First-principles data

Gd4U2O11 (C2)
functional: r²SCAN+U
computed Eg (direct): 1.68 eV
computed Eg (with SOC): 1.40 eV

CaMgIn5 (P4/mmm)
functional: r²SCAN
Fermi-level DOS projected onto Ca 3d orbitals (per eV per Ca atom): 0.30
Fermi-level DOS projected onto In 5s orbitals (per eV per In atom): 0.10
Fermi-level DOS projected onto In 5p orbitals (per eV per In atom): 0.33

K2MnV4O12 (P21/c)
functional: HSE
computed bandgap: 2.6 eV

Cu4TeSeS2 (I-4)
functional: r²SCAN
ΔEf: -0.2 eV/atom

Ni3(SeO3)3·H2O (P-1)
functional: HSE
computed Eg (direct): 4.56 eV

Zr2TaS6 (C2/m)
functional: r²SCAN+rVV10
C44: 45.5 GPa
C55: 32.3 GPa
C66: 25.7 GPa
C15: 6.2 GPa
C25: 10.4 GPa
C35: 38.7 GPa

NaHoSiO4 (Pnma)
functional: r²SCAN
hole effective mass along b: 1.5 m_0
c-axis hole effective mass: 3.8 m_0

ordered Rb0.8K0.2F (I4/m)
functional: r²SCAN
Rb 4p electron count per atom (filled states): 6.0
occupied Rb 4p band centre relative to the VBM: -7.33 eV
K 3p electron count per atom (filled states): 6.0
occupied K 3p band centre relative to the VBM: -10.01 eV
F 2p electron count per atom (filled states): 5.8
occupied F 2p band centre relative to the VBM: -0.32 eV

Sc2CuB6 (Pbam)
functional: r²SCAN
small-sphere absorption in water over the 400–700 nm range: 17 μm²/μm³
small-sphere absorption in water over the 700–1350 nm range: 7.1 μm²/μm³

cadmium selenite (P2_1/c)
functional: r²SCAN
energy offset between the first and second valence bands: 0.00 eV

ZrSeSBr2 (P-1)
functional: r²SCAN+rVV10
principal component of the electric field gradient at the zirconium site: -1.74 ×10²¹ V/m²
EFG asymmetry parameter η at the Zr site: 0.29
unsigned quadrupole coupling constant (QCC) of Zr: 7.40 MHz
Zr NQR frequency ν_NQR (highest line): 2.18 MHz
principal component of the electric field gradient at the selenium site: 51.0 ×10²¹ V/m²
EFG asymmetry parameter η at the Se site: 0.01

Fe2Ni5Pd5 (C2/m)
functional: r²SCAN
ρλ along the worst axis: 13.1 ×10⁻¹⁶ Ω m²
current spin polarization: 73 %

CaPdGaGe2 (I4mm)
functional: r²SCAN
ε2^inter(0.5 eV): 147
ε2^inter(0.75 eV): 93
ε2^inter(1 eV): 57
ε2^inter(1.25 eV): 30
ε2^inter(1.5 eV): 18
ε2^inter(2 eV): 9.1

Co2PtTe4 (Fd-3m)
functional: r²SCAN
Te 5p electron count per atom (filled states): 4.1
occupied Te 5p band centre relative to EF: -3.79 eV

Ta2NbBe9 (R-3m)
functional: r²SCAN
ε2^inter(3 eV): 18
ε2^inter(5 eV): 8.1

Fe2TiO5 (C2/c)
functional: r²SCAN
average on-site plus induced spin moment μs per Fe: 4.75 μ_B